First-principles data

## palladium triphosphide in Im$\bar{3}$, #204, As-for-P substitution, substituted fraction x = 1/24
TM results
remark: doubtful: it includes the strain energy of another functional's geometry
substitutional energy: 0.23 eV

## Ag₂CuSe₄Sn in I4̄, cobalt-on-copper substitution (Co_{Cu}), on 1 of 4 sublattice sites
GGA-PBEsol results
substitutional energy: 0.23 eV

## zinc metasilicate ilmenite, As-for-Si substitution, substituted fraction x = 1/8
r²SCAN results
substitutional energy: 6.62 eV

## Ba$_3$RuFe$_2$O$_9$ in P$\bar{3}$m1, #164, Os-for-Fe substitution, substituted fraction x = 1/4
GGA-PBEsol results
remark: doubtful
substitutional energy: 0.06 eV

## ordered MgSe$_{0.5}$Te$_{0.5}$ in R3m, #160, Cl-for-Se substitution, substituted fraction x = 1/16
HSE results
substitutional energy: 1.55 eV

## Ag$_3$PSe$_4$ in Pmn2$_1$, #31, S-for-Se substitution (site 1 of 3), substituted fraction x = 1/16
PET-OMat-S (machine-learned potential) results
substitutional energy: -0.15 eV

## LaScBi2O6 in R3, N substituting for O (site 2 of 2), 1 in 24
MACE-MPA-0 (machine-learned potential) results
substitutional energy: 4.43 eV

## CrPt6Au in P4/mmm, Ga substituting for Au, 1 in 4
GGA-PBEsol results
substitutional energy: -1.80 eV

## Sc$_3$Bi$_2$Se in C2/m, #12, Pb-for-Bi substitution (site 2 of 3), substituted fraction x = 1/12
rev-vdW-DF2 results
remark: doubtful: it includes the strain energy of another functional's geometry
substitutional energy: 0.56 eV

## ordered WS$_{1.75}$Te$_{0.25}$ in Pm, #6, Br-for-S substitution (site 6 of 7), substituted fraction x = 1/28
PET-MAD-S 1.6+D3(BJ) (machine-learned potential) results
substitutional energy: 1.16 eV

## ordered Cd$_{0.125}$Zn$_{0.875}$Te in P3m1, #156, Al-for-Zn substitution (site 5 of 7), substituted fraction x = 1/21
r2SCAN+D3(BJ) results
remark: doubtful: it includes the strain energy of another functional's geometry
substitutional energy: 1.49 eV

## In$_3$AlAs$_2$Sb$_2$ in Cm, #8, Si-for-Sb substitution (site 1 of 4), substituted fraction x = 1/8
r2SCAN+D3(BJ)-ATM results
remark: doubtful: it includes the strain energy of another functional's geometry
substitutional energy: 1.19 eV

## Pd$_4$Ag$_5$ in C2/m, #12, Pt-for-Pd substitution (next to 8 Ag and 4 Pd), substituted fraction x = 1/16
HSE results
remark: doubtful: it includes the strain energy of another functional's geometry
substitutional energy: 0.30 eV

## hR24-WB3 in R-3m, Al substituting for B, 1 in 24
optB88-vdW results
remark: doubtful: it includes the strain energy of another functional's geometry
substitutional energy: 3.48 eV

## Cu$_3$BiS$_4$ in Pmn2$_1$, #31, Sb-for-Bi substitution, substituted fraction x = 1/4
HSE results
remark: doubtful: it includes the strain energy of another functional's geometry
substitutional energy: -0.72 eV

## La$_2$PtPd$_5$ in Pbam, #55, Co-for-Pt substitution, substituted fraction x = 1/4
BEEF-vdW results
remark: doubtful: it includes the strain energy of another functional's geometry
substitutional energy: 2.07 eV

## Hf$_3$ZrS$_7$Te in P3m1, #156, Bi-for-Zr substitution, substituted fraction x = 1/4
rVV10 results
substitutional energy: 3.95 eV

## L12 AuCu$_3$ in Pm$\bar{3}$m, #221, Zn-for-Cu substitution, substituted fraction x = 1/24
GGA-PBEsol results
remark: doubtful
substitutional energy: -0.33 eV

## Y$_4$CuZn$_2$Ga in R$\bar{3}$m, #166, Hg-for-Zn substitution, substituted fraction x = 1/8
PET-OMat-S (machine-learned potential) results
substitutional energy: -0.19 eV

## ZrTiPt2Si2 in Pmc21, Zn substituting for Pt (next to 2 Pt, 4 Si, 4 Ti and 2 Zr), 1 in 8
OFR2 results
remark: doubtful: it includes the strain energy of another functional's geometry
substitutional energy: 2.02 eV

## LuAlB2O6 in R-3, Cd substituting for Al, 1 in 4
r²SCAN results
remark: doubtful
substitutional energy: 7.57 eV

## barium azide in P2$_1$/m, #11, Sr-for-Ba substitution, substituted fraction x = 1/4
r2SCAN+D4 results
remark: doubtful: it includes the strain energy of another functional's geometry
substitutional energy: 0.20 eV

## Cu5Si in Cm, Zn substituting for Si, 1 in 6
HSE results
substitutional energy: -0.20 eV

## ZrS3 in P21/m, Ga substituting for S (site 2 of 3), 1 in 36
LDA results
remark: doubtful: it includes the strain energy of another functional's geometry
substitutional energy: 1.46 eV